Calculations on a neutral boron interstitial in tetragonal Mo2W4NbTa (space group No. 115) (supercell size: 32 atoms, reference: pure elements) with PET-OMAD-S (machine-learned potential) yield a defect formation energy of 1.67 eV.

Calculations on chlorine substituting for oxygen (site 2 of 3) in monoclinic InKGe2O6 (space group No. 15) (substituted fraction x = 1/24) with r2SCAN meta-GGA yield a cell parameter a of 10.54 Å, a unit-cell parameter b of 9.622 Å, a c of 5.788 Å, a doped-site bond distance d_avg, averaged over the 2 nearest neighbours of 2.520 Å and an atomic volume change ΔΩ/Ω_0 of 5.220 %.

With rVV10, we obtain for arsenic substituting for selenium (site 2 of 3) in monoclinic Cd7MgSe6Te2 (space group No. 5) (substituted fraction x = 1/18) (remark: doubtful: it includes the strain energy of another functional's geometry) a substitutional energy of 2.05 eV.

With SOGGA, we obtain for orthorhombic Ag3CuV6 (space group No. 38) (remark: doubtful: it includes the strain energy of another functional's geometry) an alloy formation enthalpy from the I4/mmm parent compounds V3Cu2 and V3Ag2 of 25.37 meV per atom.

Calculations on a (010)-oriented monoclinic Zn4HgS2Te3 surface (space group No. 8) (6.2 Å thick) with vdW-DF3-opt1 yield a conduction band minimum below the vacuum level of 4.01 eV.

With HSE06 hybrid DFT, we obtain for the (100) surface of Rb2UO4 (space group I4/mmm) (10.8 Å film) a conduction band minimum below the vacuum level of 1.45 eV.

Calculations on a (100)-oriented orthorhombic TlK2PO4 surface (space group No. 44) (8.5 Å thick) with DFT (PBEsol) yield a conduction band minimum below the vacuum level of 2.90 eV.

Calculations on rhombohedral ZnTaTiC (space group No. 160) with DFT-LDA yield a calculated band gap of 0.00 eV.

Calculations on monoclinic Hf4CN3 (space group No. 12) with vdW-DF3-opt1 yield an average DOS within approximately ±0.4 eV of the Fermi level of 0.267 states/eV per atom.

Calculations on the (10-10) surface of Y3ZnGa3Ge2 (space group P-62m) (12.2 Å film) with r2SCAN+SOC (remark: doubtful: it includes the strain energy of another functional's geometry) yield a surface energy per unit area of 1.01 J/m^2.

With B1WC, we obtain for trigonal CoLiRb2Cl6 (space group No. 164) a calculated width of the largest electronic gap close to E_F of 3.198 eV and a calculated energy separation between the highest filled and lowest empty states of 3.198 eV.

Calculations on Ag2CdSiS3Te (space group Cm) with r2SCAN+SOC yield a calculated direct band gap of 1.158 eV.

With r2SCAN meta-GGA, we obtain for a (001)-oriented orthorhombic MoW6Ta5 surface (space group No. 71) (20.3 Å thick) a vacuum work function of 4.81 eV.

Calculations on ZrIrIn5 (space group P4/mmm) with HSE12s yield an average DOS within approximately ±0.4 eV of the Fermi level of 0.353 states/eV per atom.

With HSE06 hybrid DFT, we obtain for a (001)-oriented orthorhombic InAgSr3 surface (space group No. 63) (5.6 Å thick) a calculated band gap of 0.00 eV.

With DFT-LDA, we obtain for trigonal Y3AsS2 (space group No. 164) (remark: doubtful: it includes the strain energy of another functional's geometry) an enthalpy of formation of -2.07 eV per atom.

With vdW-DF, we obtain for a neutral iridium-on-scandium antisite (next to 4 Al, 4 Ir and 6 Sc) in orthorhombic Al3IrSc4 (space group No. 47) (supercell size: 32 atoms, reference: pure elements) (remark: doubtful: it includes the strain energy of another functional's geometry) a defect formation energy of 0.41 eV.

Calculations on tetragonal Be4Li3NaSb4 (space group No. 107) with r2SCAN meta-GGA yield an electron effective mass m* of 0.32 mₑ.

Calculations on monoclinic ordered In0.6Ga0.4Te (space group No. 12) with EV93 yield an average DOS within approximately ±0.2 eV of the Fermi level of 0.391 states/eV per atom.

Calculations on Te substituting for S (4-fold site) in Zr5S8 (space group R-3m) (1 in 32) with BEEF-vdW (remark: doubtful: it includes the strain energy of another functional's geometry) yield a substitutional energy of 1.71 eV.

Calculations on Si substituting for Al in Ca2MnAlO5 (space group Cm) (1 in 4) with PBEsol+DMFT yield a maximum long-time d-shell magnetic moment in the paramagnetic phase of 4.262 μB and a largest equal-time local magnetic moment of any d shell of 4.344 μB.

Calculations on zinc substituting for lead in rock-salt PbTe (space group No. 225) (substituted fraction x = 1/16) with r2SCAN+rVV10 yield a substitutional energy of 0.71 eV.

With HSE06 hybrid DFT, we obtain for a neutral Mg vacancy in Mg2VRh5B2 (space group P4/mbm) (40-atom cell, from the pure elements) (remark: doubtful: it includes the strain energy of another functional's geometry) a defect formation energy of 3.17 eV.

With optB88-vdW, we obtain for a (110)-oriented tetragonal Ti2HfC2N surface (space group No. 107) (8.8 Å thick) a calculated band gap of 0.00 eV.

Calculations on a neutral tantalum-on-tungsten antisite in tetragonal Ru9WTa2 (space group No. 123) (48-atom supercell) with r2SCAN meta-GGA yield an average displacement of first-nearest-neighbor atoms away from the defect site of 0.034 Å and a maximum host-atom displacement Δr_max of 0.035 Å.

With DFT (PBEsol), we obtain for hexagonal Sc8Te (space group No. 189) an enthalpy of formation of -0.29 eV per atom.

Calculations on a (100)-oriented tetragonal Pd8Fe surface (space group No. 139) (8.2 Å thick) with r2SCAN meta-GGA yield a vacuum work function of 4.58 eV.

With TASK, we obtain for gold substituting for niobium in fergusonite NbGdO4 (substituted fraction x = 1/4) a total magnetic moment per cell of 28 μB and a max. atomic spin moment m_s of 6.748 μB.

With HSEsol, we obtain for a (001)-oriented monoclinic TiZrMgO5 surface (space group No. 12) (10.2 Å thick) a valence band maximum below the vacuum level of 6.76 eV.

Calculations on the (100) surface of CaGa2SiN4 (space group I-42m) (4.9 Å film) with DFT (PBEsol) yield a conduction band minimum below the vacuum level of 4.63 eV.

With r2SCAN meta-GGA, we obtain for Ag substituting for In in YCo2In (space group Pmma) (1 in 8) a substitutional energy of 0.26 eV.

With HSE03, we obtain for A15 RhCr3 an average DOS within approximately ±0.4 eV of the Fermi level of 1.083 states/eV per atom.